Computed values

We ran r²SCAN+rVV10 on amorphous Al55Hf24Si21 oxynitride with 28% N (remark: a learned potential made the glass) and found that its mass density (ρ) is 4.84 g/cm^3.

We ran r²SCAN+rVV10 on amorphous ZnO/In₂O₃-doped SnO₂ (14.5 mol% ZnO and 3.6 mol% In₂O₃) (remark: a learned potential made the glass) and found that its mass density (ρ) is 6.553 g/cm^3, its Young modulus is 118.500 GPa, its ⟨CN_cation⟩ is 5.711, its avg. bond length is 2.066 Å and its ΔEf is -1.732 eV/atom.

We ran a learned potential on a-Si₀.₇₉La₀.₂₁O₁.₄₃N₀.₃₁ and found that its mass density (ρ) is 3.360 g/cm^3, its number density (ρN) is 70.567 atoms/nm³ and its ⟨CN_cation⟩ is 4.600.

We ran a learned potential on a-S₃₉.₄Se₃₃.₆As₂₇ and found that its mass density (ρ) is 3.407 g/cm^3, its number density (ρN) is 34.552 atoms/nm³ and its mean coordination number ⟨r⟩ is 2.268.